DFT results

Q: What does r2SCAN+rVV10 give for the P21/c monoclinic phase of HfO2 with Tm dopants at 6.25% of cation sites and charge-neutralizing O vacancies at 1.56% of sites (σ = 0, single SQS configuration, Hf30Tm2O63)?
A: The average dynamical charge of Tm, Born (transverse) is 3.83 e, the average dynamical charge of Hf, Born (transverse) is 5.11 e and the average dynamical charge of O, Born (transverse) is -2.55 e.